{"formula": "diffusion of the interstitial B along the coincidence interface of Al3Sc(111) with O-terminated α-quartz SiO2(0001)", "case": "3:4 coincidence cell, rotation angle 30°, SiO2 strained by 1.7% and 1.7%", "xc": "RPBE", "remark": "the same calculation in r2SCAN missed its lab check; an idealized interface; some host atoms leave their sites in the lowest form; depends on the coverage, as the displaced atoms near their own image; a lower structure may exist", "segregation energy of the defect from the Al3Sc lattice interior (negative = trapped at the boundary) [eV]": -1.79}
{"formula": "diffusion of the pair of substitutional In and a vacancy on Al sites along the Σ5 (210)[001] symmetric tilt grain boundary in L12 Al3Sc", "xc": "PBEsol", "remark": "not checked against measurements", "segregation energy of the defect from the Al3Sc lattice interior (negative = trapped at the boundary) [eV]": -1.25}